{"formula": "Na₂HgSn", "sg": "Cmcm, orthorhombic", "xc": "r2SCAN with spin-orbit coupling", "energy gap at the r²SCAN level with spin–orbit interaction [eV]": 0.00}
{"formula": "Bi₄O₄Se₃", "sg": "I4mm, tetragonal", "xc": "r2SCAN with spin-orbit coupling", "energy gap at the r²SCAN level with spin–orbit interaction [eV]": 0.00}
{"formula": "LiTa₃N₄", "sg": "Pmma, orthorhombic", "xc": "r2SCAN with spin-orbit coupling", "energy gap at the r²SCAN level with spin–orbit interaction [eV]": 0.00}
{"formula": "Mg₃W₇N₁₂", "sg": "P-31m, trigonal", "xc": "r2SCAN with spin-orbit coupling", "energy gap at the r²SCAN level with spin–orbit interaction [eV]": 0.00}
{"formula": "Hg₂SnSe₂", "sg": "R-3m, rhombohedral", "xc": "r2SCAN with spin-orbit coupling", "energy gap at the r²SCAN level with spin–orbit interaction [eV]": 0.00}